{"compound": "Nb_Si in PtSi(011) (Si termination, depth 3.1 Å)", "system": "axes b < a < c, Nb relaxes off the site", "method": "r2SCAN+rVV10 on rescaled rev-vdW-DF2 geometries", "remark": "the same calculation in rev-vdW-DF2 missed its lab check on pure metals", "substitutional energy of Nb at the Si site (μ_Nb and μ_Si from the pure solids) [eV]": 1.46, "energy change on moving the impurity to this site from an equivalent site 5.1 Å below the surface [eV]": -0.47}
{"compound": "extra rhodium atom in compacted amorphous SiO2", "system": "mean over cells' lowest sites", "method": "HSE06 on r2SCAN geometries", "remark": "not checked against measurements; the glass is a bond-switching model", "ε(+2/+1) − Ev [eV]": 1.88, "ε(+1/0) − Ev [eV]": 4.53, "ε(0/-1) − Ev [eV]": 5.55}
{"compound": "tetragonal PbZr0.5Ti0.5O3(001) thin film (space group P4mm) with chromium (001) top and bottom electrodes shorted together", "system": "16 cation planes thick, ending in (Zr,Ti)O2 below and PbO above, ordered alloy, bcc Cr strained to fit the film, abrupt single-domain model", "method": "r2SCAN+rVV10", "remark": "not checked against measurements; sensitive to spin; carriers spilled into the film in r2SCAN+rVV10, so barriers and fields reflect a pinned band edge, not the interface; electrons in the film probably pin an interface's barrier", "difference in electron barrier height averaged over both contacts (upward minus downward polarisation) [eV]": 0.40}
{"compound": "amorphous In-Zn oxide (In:Zn = 5:1)", "system": "In atom (with a share of the trapped electrons; neighbours O at 2.12, 2.13, 2.23 and 2.34 Å; nearest metal In at 2.90 Å; 1.53 Å from the defect) at an O vacancy (charge 0; the missing O was bonded to 3 In; nearest metals In at 1.5 Å, In at 1.9 Å, In at 2.7 Å, In at 2.8 Å and Zn at 2.9 Å)", "method": "DFT (r2SCAN)", "remark": "such values missed their lab check, which had only other elements; a learned potential made the glass; the sign means little, as η is near 1", "quadrupole coupling constant C_Q of ¹¹⁵In [MHz]": -137, "quadrupolar asymmetry parameter ηQ": 0.96}
{"compound": "NH2/H-terminated AlN(10-10) (NH2 on every top Al, H on every top N) with 2.2 NH2 nm⁻² exchanged for Br", "system": "reaction NH2(surface) + HBr(g) → Br(surface) + NH3(g), 0.93 nm² cell", "method": "r2SCAN+rVV10", "remark": "not checked against measurements", "integral reaction energy at this coverage, averaged from zero coverage [eV]": -0.94, "average reaction energy from 1.1 per nm² to this coverage [eV]": -0.91}
{"compound": "amorphous Ga-Zn-O with Ga:Zn = 2:1", "system": "Ga atom (bonded to 4 O; 3.55 Å from the defect) at an O vacancy (charge +2; the missing O was bonded to 2 Ga and 1 Zn; nearest metals Ga at 1.9 Å, Ga at 2.2 Å, Zn at 2.5 Å, Ga at 3.4 Å and Ga at 3.5 Å)", "method": "HSE06 on r2SCAN geometries", "remark": "such values missed their lab check; a learned potential made the glass", "⁷¹Ga quadrupolar coupling constant C_Q [MHz]": -19.6}
{"compound": "Co", "space_group": "P63/mmc", "system": "randomly placed interstitial O atoms, 3.1 per 100 lattice sites, begun with parallel moments, atoms at rest, averaged over directions", "method": "r2SCAN + Kubo-Greenwood on PBEsol geometries", "remark": "not checked against measurements; functionals differ widely on it; this functional tends to overestimate metals' moments", "residual electrical resistivity of the up-spin subband alone (initial moments taken as spin up) [μΩ cm]": 46, "spin-resolved residual resistivity for spin opposite to the starting magnetization [μΩ cm]": 77}
{"compound": "rhombohedral perovskite LaAlO3", "system": "antimony-for-aluminum substitution, in its lowest form at each charge", "method": "DD-r2SCAN", "remark": "not checked against measurements", "ε(+2/0) − Ev [eV]": 5.14}
{"compound": "TaB2", "space_group": "P6/mmm", "system": "C migration by the interstitial mechanism, at the highest saddle for diffusion within the (001) plane, C next to 2 B", "method": "DFT (r2SCAN)", "remark": "the real crystal is probably full of vacancies, unlike this ideal one; rough, from a coarse k-mesh", "defect relaxation volume [Å³]": 13.9}
{"compound": "amorphous In-Ga-O with In:Ga = 1:2", "system": "O atom (bonded to 3 Ga at 1.82 to 2.15 Å), defect-free, quenched sample 6", "method": "DFT (r2SCAN)", "remark": "such values missed their lab check; a learned potential made the glass", "NQCC C_Q for ¹⁷O [MHz]": 5.69, "quadrupolar asymmetry parameter ηQ": 0.56}
{"compound": "H-terminated Ge(111) (one H per surface Ge atom)", "system": "etch step (*Ge)3Ge(OH) + H2O(g) + H2O(g) → (*Ge)2Ge(OH)2 + *GeH + H2O(g) (H2O breaking the Ge-Ge back bond, with a second H2O as the proton's relay), 1.25 nm² cell", "method": "transition-state theory on rev-vdW-DF2//r2SCAN+rVV10", "remark": "r2SCAN+rVV10 missed its lab check on barriers", "log10(k/s⁻¹) for barrier crossing from the adsorbed state at 25 °C": -28.9, "log10(k/s⁻¹) for barrier crossing from the adsorbed state at 250 °C": -11.8, "log10(k/s⁻¹) for barrier crossing from the adsorbed state at 600 °C": -2.6}
{"compound": "monoclinic HfO2", "space_group": "P2_1/c", "system": "barium–copper defect pair (Ba_Hf–Cu_i), charge +1, spin 1, about C1 symmetry, nucleus: O with 1 Cu at 1.93 Å and 3 Hf at 2.12 to 2.19 Å, 1.93 Å from the atom with the most spin", "method": "DD-PBE0 on HSE06 geometries", "¹⁷O isotropic hyperfine coupling constant [MHz]": -17.1, "¹⁷O anisotropic HFCC A_aniso (A∥ = A_iso + 2A_aniso) [MHz]": -9.12, "¹⁷O nuclear quadrupole coupling e²Qq/h [MHz]": -3.18, "Voronoi spin population of the atom [electrons]": 0.100}
{"compound": "monoclinic ZrO2", "system": "platinum-for-zirconium substitution, charge +2, spin 1, about C1 symmetry, nucleus: Zr with 7 O at 2.06 to 2.26 Å, 4.33 Å from the atom with the most spin", "method": "DD-PBE0 on HSE06 geometries", "remark": "not checked against measurements; a lower, rearranged state exists", "CQ(⁹¹Zr) [MHz]": -28.7}
{"compound": "Na2Si2O5 glass", "system": "one H2 molecule, at one cell's lowest site, centred 2.32 Å from the nearest atom of the undisturbed glass, closest contact H to O 2.33 Å", "method": "r2SCAN on r2SCAN+rVV10 geometries", "remark": "not checked against measurements; a learned potential made the glass", "gas insertion energy E_ins (w.r.t. the free gas, negative for binding) [eV]": -0.05}
{"compound": "amorphous SiO2 slab bearing 4.1 OH per square nanometer of surface", "system": "band of the O-H stretch of hydrogen-bonded OH bonded to Si (the lower in wavenumber of 2 such; one mode per cell) at the reacting site before the step O-H* + SiMe3(NEt2) → O-SiMe2(NEt2)* + CH4, 1.5 nm² cell", "method": "DFT (PBEsol)", "remark": "not checked against measurements; one small patch, and a learned potential made the glass", "surface-normal component of the infrared intensity per cell [km/mol]": 0.1}
{"compound": "formation of Al(CH2CHCH2)* and N(CH3)2* from Al(CH2CHCH2)(N(CH3)2)* on the NiAl(100) surface terminated by Al atoms", "method": "harmonic transition-state theory on RPBE//rev-vdW-DF2", "log10 kf(200 °C) in s⁻¹": 4.8, "log10 kf(300 °C) in s⁻¹": 6.2, "log10 kf(400 °C) in s⁻¹": 7.2, "log10(k_rev/s⁻¹) at 300 °C, per site at unit coverages": 6.3}